DFT results

Compound	Space group	Functional	Result
HfRhGe	Pnma	DFT-r2SCAN	transport spin polarisation P_t (negative for minority spin) 0.0 %; smallest principal value of the plasma frequency tensor 2.65 eV; intraband plasma frequency maximised over crystal directions 3.36 eV; ρλ 16.9 10⁻¹⁶ Ω m²; resistivity–mean free path product along the most favorable axis 14.2 10⁻¹⁶ Ω m²; (ρλ)_max (worst axis) 22.2 10⁻¹⁶ Ω m²
BaMgGa3	I-4m2	DFT-r2SCAN	transport spin polarisation P_t (negative for minority spin) 0.0 %; smallest principal value of the plasma frequency tensor 3.23 eV; intraband plasma frequency maximised over crystal directions 4.41 eV; ρλ 20.4 10⁻¹⁶ Ω m²; resistivity–mean free path product along the most favorable axis 18.3 10⁻¹⁶ Ω m²; (ρλ)_max (worst axis) 26.3 10⁻¹⁶ Ω m²
BaPt2Bi2	P4/nmm	r2SCAN+rVV10	transport spin polarisation P_t (negative for minority spin) 0.0 %; rms Fermi velocity 5.17 10⁵ m/s; smallest principal value of the plasma frequency tensor 1.98 eV; ρλ 18.3 10⁻¹⁶ Ω m²; resistivity–mean free path product along the most favorable axis 13.3 10⁻¹⁶ Ω m²; (ρλ)_max (worst axis) 70.4 10⁻¹⁶ Ω m²
La3Tl5	Cmcm	r2SCAN+rVV10	transport spin polarisation P_t (negative for minority spin) 0.0 %; rms Fermi velocity 3.28 10⁵ m/s; smallest principal value of the plasma frequency tensor 2.25 eV; ρλ 32.3 10⁻¹⁶ Ω m²; resistivity–mean free path product along the most favorable axis 30.5 10⁻¹⁶ Ω m²; (ρλ)_max (worst axis) 35.8 10⁻¹⁶ Ω m²
Pt2B	P6_3/mmc	r2SCAN+rVV10	transport spin polarisation P_t (negative for minority spin) 0.0 %; rms Fermi velocity 5.45 10⁵ m/s; smallest principal value of the plasma frequency tensor 5.61 eV; ρλ 8.5 10⁻¹⁶ Ω m²; resistivity–mean free path product along the most favorable axis 7.9 10⁻¹⁶ Ω m²; (ρλ)_max (worst axis) 10.1 10⁻¹⁶ Ω m²
Hf2In3CCl2	P-3m1	r2SCAN+rVV10	transport spin polarisation P_t (negative for minority spin) 0.0 %; rms Fermi velocity 8.13 10⁵ m/s; smallest principal value of the plasma frequency tensor 0.30 eV; ρλ 20.4 10⁻¹⁶ Ω m²; resistivity–mean free path product along the most favorable axis 13.6 10⁻¹⁶ Ω m²; intraband plasma frequency maximised over crystal directions 6.02 eV
Y2Cu2I	P-6m2	DFT-r2SCAN	transport spin polarisation P_t (negative for minority spin) 0.0 %
Sc4Sn2Ge	I-42d	DFT-r2SCAN	transport spin polarisation P_t (negative for minority spin) 0.0 %; smallest principal value of the plasma frequency tensor 0.80 eV; intraband plasma frequency maximised over crystal directions 0.84 eV; ρλ 175.4 10⁻¹⁶ Ω m²; resistivity–mean free path product along the most favorable axis 172.5 10⁻¹⁶ Ω m²; (ρλ)_max (worst axis) 181.3 10⁻¹⁶ Ω m²
ThPaPt2	P2_1/c	DFT-r2SCAN	transport spin polarisation P_t (negative for minority spin) 0.0 %; smallest principal value of the plasma frequency tensor 2.38 eV; intraband plasma frequency maximised over crystal directions 3.17 eV; ρλ 18.6 10⁻¹⁶ Ω m²; resistivity–mean free path product along the most favorable axis 14.7 10⁻¹⁶ Ω m²; (ρλ)_max (worst axis) 24.9 10⁻¹⁶ Ω m²
TaPt3	Pmma	DFT-r2SCAN	transport spin polarisation P_t (negative for minority spin) 0.0 %; smallest principal value of the plasma frequency tensor 2.67 eV; intraband plasma frequency maximised over crystal directions 3.29 eV; ρλ 22.7 10⁻¹⁶ Ω m²; resistivity–mean free path product along the most favorable axis 17.4 10⁻¹⁶ Ω m²; (ρλ)_max (worst axis) 29.1 10⁻¹⁶ Ω m²
UWB2	Pnma	DFT-r2SCAN	transport spin polarisation P_t (negative for minority spin) 0.0 %; smallest principal value of the plasma frequency tensor 1.40 eV; intraband plasma frequency maximised over crystal directions 1.87 eV; ρλ 27.9 10⁻¹⁶ Ω m²; resistivity–mean free path product along the most favorable axis 21.7 10⁻¹⁶ Ω m²; (ρλ)_max (worst axis) 38.2 10⁻¹⁶ Ω m²
Y3Se4	Pm-3m	r2SCAN+rVV10	transport spin polarisation P_t (negative for minority spin) 0.0 %
Ca2Ga2I	P63/mmc	DFT-r2SCAN	transport spin polarisation P_t (negative for minority spin) 0.0 %; plasma frequency anisotropy (ω_p,max − ω_p,min) 1.92 eV
Lu6MoSb2	P-62m	r2SCAN+rVV10	transport spin polarisation P_t (negative for minority spin) 0.0 %; rms Fermi velocity 2.30 10⁵ m/s; smallest principal value of the plasma frequency tensor 0.83 eV; ρλ 100.7 10⁻¹⁶ Ω m²; resistivity–mean free path product along the most favorable axis 82.5 10⁻¹⁶ Ω m²; (ρλ)_max (worst axis) 180.0 10⁻¹⁶ Ω m²
LaCu2Si2	I4/mmm	DFT-r2SCAN	transport spin polarisation P_t (negative for minority spin) 0.0 %
LaGaGe7	Amm2	DFT-r2SCAN	transport spin polarisation P_t (negative for minority spin) 0.0 %; smallest principal value of the plasma frequency tensor 2.13 eV; intraband plasma frequency maximised over crystal directions 2.79 eV; ρλ 37.0 10⁻¹⁶ Ω m²; resistivity–mean free path product along the most favorable axis 29.9 10⁻¹⁶ Ω m²; (ρλ)_max (worst axis) 54.4 10⁻¹⁶ Ω m²